First-principles data

| formula | space group | system | method | formation enthalpy [eV/atom] | experiment |
|---|---|---|---|---|---|
| RbInTiF6 | F-43m | - | r2SCAN+U | -3.16 | - |
| ScRe3OsSi2 | Amm2 | - | GGA-PBEsol | -0.47 | - |
| KBe2F5 | C2 | - | r2SCAN+rVV10 | -3.46 | - |
| CsFeOSe | C2/m | - | r²SCAN | -1.34 | - |
| CaMg2Sb2 | P-3m1 | - | r2SCAN+rVV10 | -0.88 | - |
| Cu2SiO4 | I4_1/amd | - | r²SCAN | -1.66 | - |
| Pd2ZrGa | Fm-3m | - | r²SCAN | -0.75 | - |
| NaGa2H7 | Pc | - | r²SCAN | -0.04 | - |
| pyrite-type rhodium ditelluride | - | - | GGA-PBEsol | -0.44 | - |
| CuSe2Br | P2_1/c | - | r2SCAN+D4 | -0.24 | - |
| ZrNi2Si3 | I4/mmm | - | r²SCAN | -0.71 | - |
| Rb3InV2O8 | P-3m1 | - | r²SCAN | -2.40 | - |
| Ta2VSn | P4_2/mmc | - | r²SCAN | -0.05 | - |
| nickel | Fm-3m | no spin | r²SCAN | 0.12 | - |
| zinc telluride | F-43m | - | GGA-PBE | -0.47 | formation enthalpy = -28.1 kcal/mol, or -0.609 eV/atom (298 K) |
| K2MnI6 | P2_1/c | - | GGA-PBE | -0.81 | - |
| Co3Pt4In | P4/mmm | - | r²SCAN | -0.21 | - |
| IrBe2 | P6_3/mmc | - | GGA-PBE | -0.39 | - |
| RbKPd | F-43m | - | r²SCAN | 0.10 | - |
| Na4SiSe4 | I-42m | - | r²SCAN | -1.05 | - |
| AgVF7 | Cccm | - | r2SCAN+U | -2.26 | - |
| BaNi2F6 | P-31m | - | r2SCAN+U | -2.93 | - |
| ReOsAl2 | P4/nmm | - | r²SCAN | -0.46 | - |
| K2NbO3F | I4mm | - | r2SCAN+rVV10 | -2.87 | - |